Calculated properties

At the PBE0 level, Cd₂Hg₂ZnS₅ in I4̄m2, No. 119 shows a calculated lowest direct band-gap energy E_dir of 2.136 eV. According to r2SCANh, YScO₄ in Cm, No. 8 (+2% biaxial strain in the (010) plane, other dimensions held) has a calculated lowest direct band-gap energy E_dir of 5.029 eV.